With r2SCAN + spin-orbit coupling, we obtain for conduction-band electrons in triclinic HgVO3 [#2] a Seebeck coefficient at 900 K (doping 1e+18 per cm³) of -772 μV/K, a Seebeck coefficient at 900 K (doping 1e+19 per cm³) of -574 μV/K, a Seebeck coefficient at 900 K (doping 1e+20 per cm³) of -376 μV/K and a Seebeck coefficient at 900 K (doping 1e+21 per cm³) of -184 μV/K. Calculations on conduction-band electrons in tetragonal CuAlSnSe4 [#82] with r2SCAN + spin-orbit coupling (remark: The undoped crystal's own electrons and holes change the coefficient by 10 μV/K or more up to 10¹⁸ per cm³ at 900 K, and the second set's often at heavier doping and lower temperature too. Those values hang on the gap, and on giving electrons and holes the same relaxation time. r2SCAN usually makes a gap too narrow. HSE06 gives these bands a gap of 1.52 eV) yield a Seebeck coefficient at 900 K (doping 1e+18 per cm³) of -510 μV/K, a Seebeck coefficient at 900 K (doping 1e+19 per cm³) of -373 μV/K, a Seebeck coefficient at 900 K (doping 1e+20 per cm³) of -221 μV/K and a Seebeck coefficient at 900 K (doping 1e+21 per cm³) of -106 μV/K. With HSE06 + spin-orbit coupling, we obtain for p-type conduction in orthorhombic ZnPt3O6 [#65] a Seebeck coefficient at 900 K (doping 1e+18 per cm³) of 637 μV/K, a Seebeck coefficient at 900 K (doping 1e+19 per cm³) of 528 μV/K, a Seebeck coefficient at 900 K (doping 1e+20 per cm³) of 329 μV/K and a Seebeck coefficient at 900 K (doping 1e+21 per cm³) of 118 μV/K. Calculations on conduction-band electrons in monoclinic Pb3GeO5 [#4] with HSE06 + spin-orbit coupling yield a Seebeck coefficient at 900 K (doping 1e+18 per cm³) of -629 μV/K, a Seebeck coefficient at 900 K (doping 1e+19 per cm³) of -431 μV/K, a Seebeck coefficient at 900 K (doping 1e+20 per cm³) of -240 μV/K and a Seebeck coefficient at 900 K (doping 1e+21 per cm³) of -90 μV/K. With HSE06 + spin-orbit coupling, we obtain for p-type conduction in monoclinic In3SbS6 [#11] a Seebeck coefficient at 900 K (doping 1e+18 per cm³) of 746 μV/K, a Seebeck coefficient at 900 K (doping 1e+19 per cm³) of 547 μV/K, a Seebeck coefficient at 900 K (doping 1e+20 per cm³) of 350 μV/K and a Seebeck coefficient at 900 K (doping 1e+21 per cm³) of 158 μV/K. With r2SCAN + spin-orbit coupling, we obtain for p-type conduction in tetragonal PbZr3O8 [#121] a Seebeck coefficient at 900 K (doping 1e+18 per cm³) of 907 μV/K, a Seebeck coefficient at 900 K (doping 1e+19 per cm³) of 709 μV/K, a Seebeck coefficient at 900 K (doping 1e+20 per cm³) of 511 μV/K and a Seebeck coefficient at 900 K (doping 1e+21 per cm³) of 314 μV/K. Calculations on conduction-band electrons in trigonal MgInAlF6 [#149] with HSE06 + spin-orbit coupling yield a Seebeck coefficient at 900 K (doping 1e+18 per cm³) of -726 μV/K, a Seebeck coefficient at 900 K (doping 1e+19 per cm³) of -527 μV/K, a Seebeck coefficient at 900 K (doping 1e+20 per cm³) of -331 μV/K and a Seebeck coefficient at 900 K (doping 1e+21 per cm³) of -147 μV/K. With HSE06 + spin-orbit coupling, we obtain for p-type conduction in tetragonal BaCa2BiAs [#99] a Seebeck coefficient at 900 K (doping 1e+18 per cm³) of 683 μV/K, a Seebeck coefficient at 900 K (doping 1e+19 per cm³) of 486 μV/K, a Seebeck coefficient at 900 K (doping 1e+20 per cm³) of 292 μV/K and a Seebeck coefficient at 900 K (doping 1e+21 per cm³) of 118 μV/K. With r2SCAN + spin-orbit coupling, we obtain for p-type conduction in cubic TiCoRuAl [#216] (remark: The undoped crystal's own electrons and holes change the coefficient by 10 μV/K or more up to 10¹⁹ per cm³ at 300 K, up to 10²⁰ at 600 K and up to 10²⁰ at 900 K, and the second set's often at heavier doping and lower temperature too. Those values hang on the gap, and on giving electrons and holes the same relaxation time. HSE06 gives these bands a gap of 0.80 eV) a Seebeck coefficient at 900 K (doping 1e+18 per cm³) of 14 μV/K, a Seebeck coefficient at 900 K (doping 1e+19 per cm³) of 21 μV/K, a Seebeck coefficient at 900 K (doping 1e+20 per cm³) of 86 μV/K and a Seebeck coefficient at 900 K (doping 1e+21 per cm³) of 94 μV/K. Calculations on electrons in Ba4YCuW2O12 [P4/mmm] with HSE06 + spin-orbit coupling yield a Seebeck coefficient at 900 K (doping 1e+18 per cm³) of -612 μV/K, a Seebeck coefficient at 900 K (doping 1e+19 per cm³) of -417 μV/K, a Seebeck coefficient at 900 K (doping 1e+20 per cm³) of -220 μV/K and a Seebeck coefficient at 900 K (doping 1e+21 per cm³) of -59 μV/K. With HSE06 + spin-orbit coupling, we obtain for conduction-band electrons in monoclinic Cd2P3I [#15] a Seebeck coefficient at 900 K (doping 1e+18 per cm³) of -559 μV/K, a Seebeck coefficient at 900 K (doping 1e+19 per cm³) of -363 μV/K, a Seebeck coefficient at 900 K (doping 1e+20 per cm³) of -186 μV/K and a Seebeck coefficient at 900 K (doping 1e+21 per cm³) of -94 μV/K. Calculations on electrons in C7H5NO5Sr [P-1] with r2SCAN + spin-orbit coupling (remark: The electrons are so heavy that they may hop rather than move in bands, which the calculation assumes) yield a Seebeck coefficient at 900 K (doping 1e+18 per cm³) of -791 μV/K, a Seebeck coefficient at 900 K (doping 1e+19 per cm³) of -593 μV/K, a Seebeck coefficient at 900 K (doping 1e+20 per cm³) of -394 μV/K and a Seebeck coefficient at 900 K (doping 1e+21 per cm³) of -194 μV/K.